Calculated properties

compound & symmetry & system & functional & remark & result \\
\hline
the reaction Ru(C2H5)F4* → RuF4* + C2H5* on Ru(0001) & - & - & optB88-vdW//rev-vdW-DF2 & this method puts whole depositions too far uphill & reaction energy (each species adsorbed separately) -0.12 eV \\
TiO$_2$ (rutile) & - & (110) film at -1% biaxial strain, space group Imma, the ideal rutile cell's axes a ≤ b, single domain at 0 K and fixed strain & r2SCAN+rVV10 with PBEsol's Born charges and ε∞ & this method missed its lab check; undoped rutile TiO2 comes out much too soft & mean static permittivity 175; static permittivity normal to the film 213; static permittivity along a 155; static permittivity along b 155; static permittivity along c 213 \\
gaseous SeCl(NEtMe) & - & name: chloro(ethylmethylamido)selenium & ωB97M-V//ωB97X-D3(BJ) & - & Se 4p share of the orbital emptied by vertical ionization 78 %; Cl 3p share of the orbital emptied by vertical ionization 18 %; root-mean-square radius of the orbital emptied by vertical ionization 1.7 Å \\
gaseous Hf(NEtMe)3⁺ & - & singlet, rearranged, cation of: tris(ethylmethylamido)hafnium & ωB97X-D3(BJ) & - & shortest Hf-N distance 1.985 Å \\
a-SiO$_2$ & - & one H2O molecule, guest at the saddle point, in the migration bottleneck of one glass model, centred 2.11 Å from the nearest atom before gas insertion, tightest contact H to O 1.79 Å & r2SCAN+rVV10 & a learned potential made the glass & harmonic wavenumber of the guest with the glass held still (highest mode) 3820 cm-1; harmonic wavenumber of the guest with the glass held still (2nd highest mode) 3730 cm-1; harmonic wavenumber of the guest with the glass held still (3rd highest mode) 1570 cm-1; harmonic wavenumber of the guest with the glass held still (4th highest mode) 550 cm-1; harmonic wavenumber of the guest with the glass held still (5th highest mode) 440 cm-1; harmonic wavenumber of the guest with the glass held still (6th highest mode) 380 cm-1 \\
divanadium nitride (V$_2$N) & P$\bar{3}$1m & vacancy-mediated migration of Ru, occupying the V lattice site, associated with a missing V atom & RPBE on r2SCAN geometries & not checked against measurements & solute-vacancy binding energy (positive if they attract) 0.36 eV \\
gas-phase dissociation InMe2(NMe2) → InMe2 + NMe2 & - & - & r2SCAN-D4//ωB97X-D3(BJ) & not checked against measurements & bond dissociation energy at 0 K 2.43 eV \\
gaseous VBr & - & name: vanadium monobromide & r2SCAN-D4//ωB97X-D3(BJ) & not checked against measurements; an electronic state is unsure; not a one-electron transition, so may not be a spectrum's first strong band & vertical ionization energy 7.51 eV \\
amorphous Al$_2$O$_3$ on an amorphous SiO$_2$ substrate & - & Si atom (bonded to 3 O at 1.61 to 1.67 Å and 1 Si at 2.31 Å; 1.4 Å from the defect's centre; 0.8 Å into the amorphous SiO2 from the interface) at an O vacancy (charge 0; 1.7 Å into the amorphous SiO2 from the interface) in a stack & HSE06 ΔSCF & atoms' shifts narrowly missed their lab check; one small model of the interface; the frozen core made Si's shifts 12% too large in test molecules & core-level Si 2p binding-energy shift (relative to the mean line inside the amorphous SiO2 without the defect) -1.05 eV \\
TS2 structure on the Al–N cleavage pathway of Al(OH)$_2$(H$_2$O)-NHAl(OH)$_2$(H$_2$O) (a molecular model of AlN) reacting with H$_2$SO$_4$ in water & - & 3 further explicit waters, etchant at 1 mol/L, its parts already together, a path on which the metal first binds the new group; at this point: Al-N breaks & B3LYP-D4/C-PCM & - & Al-N distance (bond to the leaving group) 3.234 Å; magnitude of the imaginary frequency 65 cm-1 \\
PMe3 adsorbed on hydroxylated α-Al2O3(0001), with 15.3 bridging OH per nm² & - & coverage 0.73 per nm², intact & r2SCAN+rVV10 & - & deformation energy of the surface 0.04 eV; deformation energy of the adsorbate 0.01 eV; interaction energy of the deformed adsorbate and surface -0.68 eV; nonlocal dispersion term of the adsorption energy -0.28 eV \\
Al$_{0.75}$Sc$_{0.25}$N:In (4.17 cat%), layered hexagonal structure with the layers fixed flat & - & zero stress, one Al$_{34}$Sc$_{12}$In$_2$N$_{48}$ special quasirandom structure (SQS) & r2SCAN+rVV10 & - & effective coordination number of N 4.5; mean bond length of N 2.004 Å \\